Relaxed structures from a DFT study of C on Al's site in GaAlSb2 (P-4m2)

They can include metastable forms and reference structures, such as a clean host or a free molecule. Learned potentials proposed many of the starting structures, and made any amorphous part.

A periodic cell (Al11CGa12Sb24, net moment 1 μB), relaxed in HSE06 with forces of up to 0.12 eV/Å left:
48
Lattice="-4.3383 -8.6766 -6.1288 4.3383 -8.6766 6.1288 -8.6766 4.3383 6.1288" pbc="T T T"
Al -2.195 -10.798 -3.077
Al -6.417 -6.475 -3.011
C -2.179 -6.506 -3.049
Sb -2.181 -8.431 -1.756
Sb -2.186 -4.587 -1.751
Sb -2.122 -13.001 -1.494
Sb -6.514 -8.682 -1.543
Sb -6.559 -4.3 -1.48
Ga -4.295 -8.623 -0.081
Ga -4.305 -4.382 -0.082
Ga -4.319 -13.009 -0.002
Ga 0.063 -13.04 0.089
Ga -12.956 -4.3 0.078
Ga -8.751 -4.296 0.087
Sb -4.297 -10.804 1.476
Sb -0.008 -10.799 1.506
Sb -8.694 -6.518 1.529
Sb -4.347 -6.504 1.514
Sb -0.02 -6.518 1.536
Sb -4.387 -2.206 1.479
Sb -0.037 -2.214 1.487
Sb 0.264 -15.175 1.737
Sb -8.961 -2.175 1.732
Al -6.474 -10.821 3.041
Al -6.593 -2.186 3.049
Al -2.211 -2.175 3.041
Al -2.163 -10.836 3.075
Al -6.517 -6.502 3.061
Al -2.198 -6.53 3.089
Al 2.168 -6.51 3.087
Sb -6.503 -12.998 4.582
Sb -6.504 -8.67 4.599
Sb 2.208 -8.695 4.638
Sb -6.504 -4.337 4.595
Sb -2.159 -4.338 4.591
Sb -6.502 -0.014 4.581
Sb -2.209 -8.698 4.654
Ga -8.729 -4.288 6.048
Ga -8.732 -0.063 6.047
Ga 0.006 -8.676 6.134
Ga -4.328 -4.336 6.13
Ga -4.342 -0.013 6.13
Ga -4.4 -8.718 6.217
Sb -4.307 -6.501 7.665
Sb 0.087 -6.5 7.66
Sb -4.336 -2.174 7.669
Al -6.496 -6.556 9.185
Al -2.115 -6.506 9.191

A periodic cell (Al11CGa12Sb24, charge -1), relaxed in HSE06:
48
Lattice="-4.3383 -8.6766 -6.1288 4.3383 -8.6766 6.1288 -8.6766 4.3383 6.1288" pbc="T T T"
Ga -4.312 -8.625 -6.067
Al -2.197 -10.798 -3.052
Al -6.416 -6.479 -3.059
C -2.182 -6.505 -3.05
Sb -2.194 -8.469 -1.748
Sb -2.196 -4.541 -1.723
Sb -2.146 -13.022 -1.513
Sb -6.519 -8.665 -1.545
Sb -6.546 -4.313 -1.505
Ga -0.087 -8.656 -0.092
Ga -4.289 -8.649 -0.085
Ga -0.089 -4.352 -0.074
Ga -4.299 -4.347 -0.082
Ga 0.028 -13.068 0.079
Ga -8.726 -4.287 0.073
Sb -4.328 -10.82 1.485
Sb -0.018 -10.825 1.504
Sb -8.704 -6.512 1.53
Sb -4.349 -6.502 1.489
Sb -0.024 -6.514 1.497
Sb -4.391 -2.187 1.497
Sb -0.024 -2.181 1.505
Sb 0.25 -15.187 1.708
Sb -8.949 -2.177 1.696
Al -6.499 -10.834 3.05
Al -6.515 -6.51 3.049
Al -6.612 -2.175 3.032
Al -2.206 -2.159 3.043
Al 2.15 -10.903 3.076
Al -2.176 -10.84 3.063
Al -2.193 -6.519 3.055
Al 2.15 -6.513 3.064
Sb -6.512 -13.006 4.594
Sb -6.518 -8.674 4.599
Sb -2.211 -8.683 4.621
Sb 2.19 -8.687 4.611
Sb -6.527 -4.336 4.58
Sb -2.179 -4.338 4.582
Sb -6.533 -0.009 4.585
Ga -0.003 -8.678 6.118
Ga -4.353 -4.348 6.119
Ga 0.003 -4.341 6.12
Ga -4.356 0.002 6.117
Ga -4.388 -8.732 6.197
Sb -4.347 -2.172 7.647
Sb -4.341 -6.514 7.66
Sb 0.049 -6.508 7.655
Al -2.146 -6.505 9.188

A periodic cell (Al11CGa12Sb24, charge -3), relaxed in HSE06 with forces of up to 0.16 eV/Å left:
48
Lattice="-4.3383 -8.6766 -6.1288 4.3383 -8.6766 6.1288 -8.6766 4.3383 6.1288" pbc="T T T"
Al -6.452 -6.48 -3.214
Sb -2.144 -12.926 -1.61
Sb -6.533 -8.631 -1.594
Sb -6.556 -4.369 -1.574
Sb -2.106 -8.425 -1.467
Sb -2.08 -4.645 -1.473
Ga -4.357 -4.375 -0.069
Ga -0.027 -17.226 -0.007
Ga -0.024 -13.148 0.022
Ga -4.355 -8.645 -0.041
Ga 0.011 -8.745 0.079
Ga -8.662 -4.101 0.127
Sb 0.057 -10.968 1.536
Sb -4.328 -10.847 1.482
Sb -8.656 -6.454 1.457
Sb -4.385 -6.502 1.53
Sb 0.026 -6.481 1.456
Sb -4.434 -2.188 1.49
Sb 0.025 -2.046 1.518
Sb 0.201 -15.193 1.652
Sb -9.228 -2.163 1.978
Al -2.129 -10.866 3.037
Al -2.144 -6.508 2.984
Al -10.805 -6.309 3.04
Al -6.74 -2.161 2.994
Al -2.205 -2.14 3.004
Al -6.509 -10.835 3.06
Al -6.55 -6.526 3.094
Al 2.148 -6.52 3.054
C -9.875 -2.208 4.198
Sb 2.188 -8.793 4.518
Sb -2.179 -8.658 4.513
Sb -2.197 -4.331 4.538
Sb -6.505 0.025 4.533
Sb -6.481 -13.003 4.608
Sb -6.495 -8.688 4.626
Sb -6.545 -4.319 4.579
Ga -0.002 -8.71 6.038
Ga 0.012 -4.325 6.042
Ga -4.375 -4.365 6.106
Ga -4.358 0.03 6.093
Ga -4.284 -8.941 6.216
Ga -8.617 0.1 6.159
Sb -4.293 -6.579 7.559
Sb 0.004 -6.51 7.57
Sb -4.346 -2.164 7.62
Al -6.426 -6.742 9.168
Al -2.161 -6.465 9.153

A periodic cell (Al11CGa12Sb24, charge -2, net moment 1 μB), relaxed in HSE06 with forces of up to 0.13 eV/Å left:
48
Lattice="-4.3383 -8.6766 -6.1288 4.3383 -8.6766 6.1288 -8.6766 4.3383 6.1288" pbc="T T T"
Al -6.451 -6.489 -3.198
Sb -2.168 -12.929 -1.591
Sb -6.519 -8.639 -1.589
Sb -2.079 -8.406 -1.574
Sb -2.067 -4.637 -1.578
Sb -6.56 -4.374 -1.552
Ga -4.315 -8.624 -0.08
Ga -4.32 -4.395 -0.095
Ga -0.058 -17.219 0.018
Ga -0.064 -13.136 0.046
Ga -0.008 -8.716 0.037
Ga -8.701 -4.227 0.097
Sb 0.01 -10.926 1.524
Sb -4.32 -10.824 1.469
Sb -8.663 -6.496 1.505
Sb -4.365 -6.506 1.523
Sb 0.01 -6.501 1.499
Sb -4.376 -2.212 1.479
Sb 0.011 -2.079 1.499
Sb 0.211 -15.183 1.669
Sb -9.037 -2.168 1.833
Al -2.166 -6.528 3.039
Al -10.837 -6.338 3.035
Al -6.637 -2.175 3.007
Al -2.184 -2.152 3.019
Al -2.159 -10.871 3.059
Al -6.487 -10.827 3.061
Al -6.522 -6.513 3.095
Al 2.152 -6.511 3.064
C -9.812 -2.189 3.99
Sb 2.159 -8.767 4.539
Sb -6.519 -12.996 4.616
Sb -6.542 -8.679 4.631
Sb -2.215 -8.693 4.588
Sb -6.529 -4.32 4.594
Sb -2.193 -4.336 4.56
Sb -6.505 -0.002 4.565
Ga -0.013 -8.706 6.081
Ga -4.359 -4.346 6.12
Ga 0 -4.331 6.075
Ga -8.658 0.049 6.141
Ga -4.339 0.012 6.103
Ga -4.374 -8.792 6.215
Sb -4.319 -6.53 7.63
Sb -0.009 -6.511 7.604
Sb -4.337 -2.162 7.645
Al -6.488 -6.689 9.171
Al -2.158 -6.483 9.194

A periodic cell (Al11CGa12Sb24, charge +1), relaxed in DD-RSH-CAM:
48
Lattice="-4.3383 -8.6766 -6.1288 4.3383 -8.6766 6.1288 -8.6766 4.3383 6.1288" pbc="T T T"
Al -2.209 -10.795 -3.112
C -2.181 -6.506 -3.062
Al -6.431 -6.473 -2.971
Sb -2.186 -8.386 -1.768
Sb -2.19 -4.63 -1.778
Sb -6.527 -8.7 -1.557
Sb -2.118 -12.977 -1.497
Sb -6.579 -4.286 -1.476
Ga -4.326 -8.595 -0.079
Ga -4.332 -4.417 -0.08
Ga -4.315 -12.999 -0.002
Ga -12.937 -4.312 0.082
Ga -8.782 -4.309 0.085
Sb -4.276 -10.789 1.47
Sb -0.006 -10.775 1.503
Sb -8.698 -6.524 1.527
Sb -4.356 -6.507 1.546
Sb -4.392 -2.223 1.471
Sb -0.062 -2.244 1.462
Sb -0.022 -6.523 1.583
Sb -8.982 -2.168 1.749
Sb 0.267 -15.166 1.765
Al -6.463 -10.813 3.021
Al -2.222 -2.193 3.034
Al -2.155 -10.829 3.076
Al -6.535 -6.496 3.066
Al -2.212 -6.542 3.116
Al 2.18 -6.51 3.105
Al -6.591 -2.197 3.058
Sb -6.504 -12.988 4.555
Sb -6.507 -8.67 4.577
Sb 2.21 -8.708 4.645
Sb -6.493 -4.338 4.592
Sb -2.152 -4.34 4.587
Sb -6.484 -0.019 4.559
Sb -2.211 -8.713 4.671
Ga -8.702 -0.116 6.038
Ga 0.007 -8.677 6.149
Ga -8.701 -4.253 6.054
Ga -4.317 -4.325 6.13
Ga -4.344 -0.026 6.136
Ga -8.596 -8.678 6.214
Ga -4.426 -8.697 6.217
Sb -4.279 -6.489 7.666
Sb 0.11 -6.492 7.664
Sb -4.337 -2.177 7.684
Al -6.474 -6.55 9.149
Al -2.094 -6.506 9.19

A periodic cell (Al11CGa12Sb24, net moment 1 μB), relaxed in DD-RSH-CAM:
48
Lattice="-4.3383 -8.6766 -6.1288 4.3383 -8.6766 6.1288 -8.6766 4.3383 6.1288" pbc="T T T"
Al -2.196 -10.798 -3.077
Al -6.417 -6.475 -3.011
C -2.179 -6.506 -3.049
Sb -2.181 -8.431 -1.765
Sb -2.186 -4.587 -1.759
Sb -6.514 -8.682 -1.552
Sb -2.122 -13.001 -1.503
Sb -6.559 -4.3 -1.489
Ga -4.295 -8.623 -0.081
Ga -4.305 -4.382 -0.083
Ga -4.319 -13.009 -0.002
Ga 0.063 -13.04 0.09
Ga -12.956 -4.3 0.078
Ga -8.751 -4.296 0.087
Sb -4.297 -10.804 1.485
Sb -0.008 -10.799 1.515
Sb -8.694 -6.518 1.538
Sb -4.347 -6.504 1.523
Sb -0.02 -6.518 1.545
Sb -4.387 -2.206 1.488
Sb -0.037 -2.213 1.495
Sb 0.263 -15.175 1.746
Sb -8.961 -2.175 1.741
Al -6.474 -10.821 3.041
Al -6.593 -2.186 3.049
Al -2.211 -2.175 3.041
Al -2.163 -10.836 3.075
Al -6.517 -6.502 3.061
Al -2.198 -6.53 3.089
Al 2.168 -6.51 3.087
Sb -6.503 -12.998 4.573
Sb -6.504 -8.67 4.59
Sb -2.209 -8.698 4.646
Sb 2.208 -8.695 4.629
Sb -6.504 -4.337 4.587
Sb -2.159 -4.338 4.582
Sb -6.502 -0.014 4.572
Ga -8.729 -4.288 6.048
Ga -8.732 -0.063 6.047
Ga 0.006 -8.677 6.134
Ga -4.328 -4.336 6.13
Ga -4.342 -0.013 6.13
Ga -4.4 -8.718 6.217
Sb -4.307 -6.501 7.674
Sb 0.087 -6.5 7.669
Sb -4.336 -2.174 7.677
Al -6.496 -6.557 9.185
Al -2.115 -6.506 9.191

A periodic cell (Al11CGa12Sb24, charge -1), relaxed in DD-RSH-CAM:
48
Lattice="-4.3383 -8.6766 -6.1288 4.3383 -8.6766 6.1288 -8.6766 4.3383 6.1288" pbc="T T T"
Ga -4.31 -8.622 -6.063
Al -2.198 -10.8 -3.05
Al -6.415 -6.477 -3.058
C -2.182 -6.505 -3.049
Sb -2.195 -8.468 -1.763
Sb -2.197 -4.541 -1.739
Sb -6.518 -8.665 -1.551
Sb -2.143 -13.022 -1.518
Sb -6.549 -4.312 -1.508
Ga -0.093 -8.656 -0.095
Ga -4.285 -8.649 -0.088
Ga -0.093 -4.353 -0.077
Ga -4.295 -4.347 -0.085
Ga 0.029 -13.072 0.083
Ga -8.728 -4.282 0.077
Sb -4.327 -10.817 1.49
Sb -0.018 -10.822 1.508
Sb -8.705 -6.512 1.535
Sb -4.35 -6.502 1.494
Sb -0.022 -6.514 1.502
Sb -4.393 -2.19 1.502
Sb -0.025 -2.184 1.51
Sb 0.251 -15.187 1.721
Sb -8.951 -2.176 1.709
Al -6.516 -6.508 3.049
Al -6.613 -2.175 3.031
Al -2.207 -2.158 3.042
Al 2.151 -10.901 3.076
Al -6.498 -10.834 3.05
Al -2.176 -10.839 3.064
Al -2.193 -6.52 3.055
Al 2.151 -6.514 3.065
Sb -6.512 -13.007 4.588
Sb -6.518 -8.673 4.593
Sb -2.213 -8.683 4.617
Sb 2.193 -8.686 4.607
Sb -6.528 -4.336 4.576
Sb -2.178 -4.337 4.575
Sb -6.534 -0.01 4.579
Ga -0.003 -8.679 6.117
Ga -4.352 -4.348 6.119
Ga 0.003 -4.341 6.121
Ga -4.356 0.001 6.117
Ga -4.389 -8.736 6.199
Sb -4.34 -6.515 7.664
Sb 0.051 -6.509 7.662
Sb -4.346 -2.172 7.654
Al -2.146 -6.506 9.186

A periodic cell (Al11CGa12Sb24, charge -3), relaxed in DD-RSH-CAM:
48
Lattice="-4.3383 -8.6766 -6.1288 4.3383 -8.6766 6.1288 -8.6766 4.3383 6.1288" pbc="T T T"
Al -6.443 -6.48 -3.222
Sb -2.14 -12.92 -1.62
Sb -6.535 -8.629 -1.603
Sb -6.56 -4.374 -1.583
Sb -2.114 -8.423 -1.476
Sb -2.088 -4.649 -1.48
Ga -4.362 -4.374 -0.069
Ga -0.028 -17.216 -0.003
Ga -0.025 -13.157 0.028
Ga -4.359 -8.647 -0.041
Ga 0.01 -8.745 0.077
Ga -8.656 -4.085 0.128
Sb 0.057 -10.968 1.541
Sb -4.329 -10.848 1.489
Sb -4.388 -6.502 1.536
Sb 0.027 -6.479 1.462
Sb -8.653 -6.445 1.456
Sb -4.437 -2.188 1.497
Sb 0.025 -2.044 1.519
Sb 0.229 -15.194 1.68
Sb -9.247 -2.162 1.987
Al -2.13 -10.866 3.038
Al -2.146 -6.507 2.983
Al -10.804 -6.304 3.036
Al -6.749 -2.161 2.98
Al -2.205 -2.14 3.002
Al -6.508 -10.836 3.066
Al -6.551 -6.526 3.097
Al 2.148 -6.52 3.059
C -9.87 -2.208 4.203
Sb 2.189 -8.798 4.509
Sb -2.184 -8.655 4.509
Sb -2.197 -4.33 4.532
Sb -6.504 0.022 4.521
Sb -6.478 -13.004 4.61
Sb -6.491 -8.688 4.629
Sb -6.547 -4.314 4.57
Ga -0.002 -8.711 6.038
Ga 0.015 -4.326 6.041
Ga -4.376 -4.367 6.106
Ga -4.358 0.031 6.093
Ga -4.279 -8.957 6.219
Ga -8.616 0.101 6.154
Sb -4.294 -6.589 7.559
Sb 0.004 -6.511 7.578
Sb -4.345 -2.165 7.629
Al -6.424 -6.748 9.168
Al -2.163 -6.464 9.153

A periodic cell (Al11CGa12Sb24, charge -2, net moment 1 μB), relaxed in DD-RSH-CAM:
48
Lattice="-4.3383 -8.6766 -6.1288 4.3383 -8.6766 6.1288 -8.6766 4.3383 6.1288" pbc="T T T"
Al -6.444 -6.489 -3.202
Sb -2.165 -12.926 -1.598
Sb -6.519 -8.637 -1.596
Sb -2.088 -8.404 -1.587
Sb -2.074 -4.641 -1.592
Sb -6.562 -4.376 -1.558
Ga -4.314 -8.628 -0.081
Ga -4.319 -4.393 -0.097
Ga -0.06 -17.209 0.024
Ga -0.015 -8.717 0.033
Ga -0.065 -13.145 0.052
Ga -8.699 -4.22 0.097
Sb 0.01 -10.927 1.528
Sb -4.322 -10.825 1.476
Sb -8.663 -6.49 1.511
Sb -4.367 -6.506 1.526
Sb 0.012 -6.501 1.504
Sb -4.375 -2.213 1.485
Sb 0.012 -2.077 1.502
Sb 0.236 -15.182 1.698
Sb -9.041 -2.167 1.833
Al -2.167 -6.528 3.037
Al -10.837 -6.334 3.037
Al -6.637 -2.174 2.997
Al -2.183 -2.151 3.019
Al -2.16 -10.872 3.059
Al -6.485 -10.827 3.065
Al -6.521 -6.51 3.097
Al 2.153 -6.51 3.068
C -9.809 -2.19 3.984
Sb 2.161 -8.769 4.533
Sb -6.521 -12.996 4.616
Sb -6.543 -8.678 4.629
Sb -2.216 -8.692 4.582
Sb -6.531 -4.314 4.588
Sb -2.192 -4.335 4.553
Sb -6.508 -0.006 4.558
Ga -0.013 -8.706 6.082
Ga -4.359 -4.349 6.12
Ga 0.002 -4.332 6.076
Ga -4.339 0.013 6.103
Ga -8.664 0.05 6.137
Ga -4.372 -8.8 6.213
Sb -4.321 -6.536 7.636
Sb -0.008 -6.512 7.613
Sb -4.336 -2.162 7.654
Al -6.492 -6.694 9.174
Al -2.16 -6.484 9.197
